DFT results

Q: What does DFT-PBE give for the (100) surface of YTaGa6 (space group I4mm) (6.0 Å film)?
A: The workfunction is 4.14 eV.

Task: estimate the DFT-PBE result for the (010) surface of Ni2GeSi (space group P21/m) (5.1 Å film).
Answer: workfunction 4.56 eV

Q: What does DFT-PBE give for the (100) facet of TiGeSi (space group Fdd2) (t_film = 4.9 Å)?
A: The workfunction is 4.65 eV.

Task: estimate the DFT-PBE result for the (001) facet of ZrNb (space group P2₁/m) (t_film = 5.7 Å).
Answer: workfunction 3.35 eV

Q: What does DFT-PBEsol give for the (001) facet of fcc palladium (t_film = 9.8 Å)?
A: The workfunction is 5.22 eV.
Measurements on Pd (Fm-3m) find a work function of 4.99 eV (Richardson value, thermionic emission).

Q: What does DFT-PBE give for a (0001) slab of thallium (thickness of about 14 Å, with substitution of the outermost Tl by Cd)?
A: The workfunction is 3.84 eV.

Q: What does DFT-PBEsol give for a (101̄0) slab of NbMo₂ (approx. thickness: 12 Å, orientation: {211} (parent cubic basis), substitution: Ta for outermost Mo)?
A: The workfunction is 3.88 eV.

Task: estimate the DFT-PBEsol result for a sheet of NbSnS2Se2 (space group Pm) (3 layers).
Answer: workfunction 5.47 eV

Task: estimate the PW91 result for the (0001) facet of dhcp aluminum (t_film = 16.4 Å).
Answer: workfunction 4.12 eV
Measurements on Al (phase not stated) find a work function of 4.3 eV (typical value, very clean surface).

Q: What does PW91 give for the (110) surface of rock-salt HfC (space group Fm-3m) (11.5 Å film)?
A: The workfunction is 3.71 eV.
Experiment gives HfC (Fm-3m) a work function of 3.4 eV.

Task: estimate the DFT-PBEsol result for the (100) facet of CoPdGe (space group P4/nmm) (t_film = 8.9 Å).
Answer: workfunction 4.72 eV

Q: What does vdW-DF-cx give for the (001) surface of HfTa2C3 (space group I4/mmm) (20.2 Å film)?
A: The workfunction is 3.76 eV.

Task: estimate the DFT-PBE result for the (112̄0) facet of TiCrSb₂ (space group P3̄m1) (t_film = 8.1 Å).
Answer: workfunction 4.28 eV

Q: What does AM05 give for the (110) surface of RuO2 (space group Pa-3) (6.8 Å film)?
A: The workfunction is 4.69 eV.
Experiment gives RuO2 (tetragonal, P42/mnm) a work function of 5.2 eV.

Q: What does WC give for the (100) facet of MoSi2-type Zr₂Pd (t_film = 5.0 Å) (remark: doubtful: the cell's symmetry or starting geometry may have kept it from a lower structure)?
A: The workfunction is 3.71 eV.

Task: estimate the DFT-PBEsol result for the (100) facet of TiPdSi₂ (space group Pmn2₁) (t_film = 9.8 Å).
Answer: workfunction 4.37 eV

Q: What does DFT-PBE give for a (100) slab of WGeSi (~8 Å thick)?
A: The workfunction is 4.83 eV.

Q: What does DFT-PBE give for the (100) facet of CoPtNi (space group P4/nmm) (t_film = 3.9 Å)?
A: The workfunction is 4.46 eV.

Task: estimate the r²SCAN+D3(BJ) result for the (10-11) surface of BaGe3 (space group P63/mmc) (11.5 Å film).
Answer: workfunction 3.63 eV

Task: estimate the PW91 result for the (100) facet of IrNiGe₂ (space group Pmn2₁) (t_film = 5.4 Å).
Answer: workfunction 4.55 eV

Q: What does DFT-PBEsol give for a (111) film of Au (about 7 Å thick, with Fe for the outermost Au)?
A: The workfunction is 4.42 eV.

Task: estimate the DFT (LDA) result for a 2D slab of CuSnO₂ (space group P4mm) (2L) (remark: doubtful).
Answer: workfunction 5.00 eV

Q: What does DFT-PBEsol give for the (100) facet of RuIr₂Si₆ (space group I4/mmm) (t_film = 3.9 Å)?
A: The workfunction is 4.76 eV.

Task: estimate the DFT-r2SCAN result for the (001) surface of MgHg2 (space group C2/m) (13.5 Å film) (remark: doubtful: the cells may differ in a second way, such as a distortion that only some of them made, so their differences needn't come from the stated change).
Answer: workfunction 3.96 eV

Task: estimate the rVV10 result for a 2D slab of In₂SbBi (space group P4mm) (2L) (remark: doubtful).
Answer: workfunction 4.30 eV

Task: estimate the DFT-PBE result for the (100) facet of W₂MoSi₆ (space group Fmmm) (t_film = 4.6 Å).
Answer: workfunction 4.56 eV

Q: What does DFT (LDA) give for the (112̄0) facet of BaSn₅ (space group P6/mmm) (t_film = 10.7 Å)?
A: The workfunction is 4.01 eV.

Q: What does DFT-PBE give for the (110) facet of Mo₆C₅ (space group C2/m) (t_film = 13.3 Å)?
A: The workfunction is 3.95 eV.

Task: estimate the DFT-PBE result for the (110) facet of LaAu₂Sn (space group Fm3̄m) (t_film = 10.3 Å).
Answer: workfunction 3.63 eV

Q: What does DFT-PBEsol give for the (110) facet of full-Heusler TiFe₂Sn (t_film = 6.3 Å) (remark: doubtful)?
A: The workfunction is 4.48 eV.

Q: What does DFT-r2SCAN give for a 2D slab of carbon?
A: The workfunction is 4.28 eV.

Task: estimate the DFT-r2SCAN result for the (110) surface of L10 PdNi (space group P4/mmm) (7.5 Å film).
Answer: workfunction 4.88 eV